DFT results

Within rSCAN, SeS [C2, no. 5] (remark: doubtful: it includes the strain energy of another functional's geometry) is found to have an alloy formation energy referenced to the P3121 phases of selenium and sulfur of 32.19 meV atom⁻¹.

Within MACE-MPA-0+D3(BJ) (machine-learned potential), SeS2 [C2, no. 5] (remark: doubtful: it relaxed to a cell whose proportions differ from the given one's by over 8%) is found to have an alloy formation energy referenced to the P3121 phases of selenium and sulfur of 33.88 meV atom⁻¹.

Within PET-OMat-S (machine-learned potential), Se2S [C2, no. 5] (remark: doubtful: it includes the strain energy of another functional's geometry) is found to have an alloy formation energy referenced to the P3121 phases of selenium and sulfur of 30.25 meV atom⁻¹.

SeS5 [P1, no. 1] was studied in rSCAN (remark: doubtful: it includes the strain energy of another functional's geometry), where its alloy formation energy referenced to the P3121 phases of selenium and sulfur equals 10.47 meV atom⁻¹.